First-principles data

Experimentally, InSe (phase not stated) has a formation enthalpy of -28 kcal/mol, or -0.607 eV/atom (298 K). Within r²SCAN+rVV10, ε-InSe (P-6m2) (remark: doubtful: it includes the strain energy of another functional's geometry) is found to have a formation energy from the elements of -0.65 eV/atom.